Simulation summary

rhombohedral YOF (space group R-3m), Se on O's site
functional: HSE06 hybrid DFT
shortest Se–Y separation, defect charge 0: 2.57 angstrom
displacement of Se from the lattice site in charge state 0: 0.45 angstrom
shortest Se–Y separation, defect charge -1: 2.58 angstrom
displacement of Se from the lattice site in charge state -1: 0.48 angstrom
shortest Se–Y separation, defect charge -2: 2.59 angstrom
displacement of Se from the lattice site in charge state -2: 0.49 angstrom